Computed values

formula; space group; functional; result
TlZnVF₆; No. 74; r2SCAN+U; hole mass (along c) 39 m_e
KCoFe(PO₄)₂; No. 14; r2SCAN+U; hole mass (along a) 7.0 m_e